DFT results

compound; symmetry; case; functional; surface formation energy [J m-2]
Rb2SiBrI5; I4mm; (100) surface plane, 15.8 Å film; CHGNet 0.3.0 (machine-learned potential); 0.02